* FePd3 in I4/mmm: EAM (force field) isotropic shear modulus μ (Hill approximation) 55.85 GPa, Hill Young's modulus E_H 153.2 GPa, elastic constant C11 240.1 GPa, elastic constant C12 178.3 GPa, elastic constant C13 177.4 GPa, elastic constant C33 237.0 GPa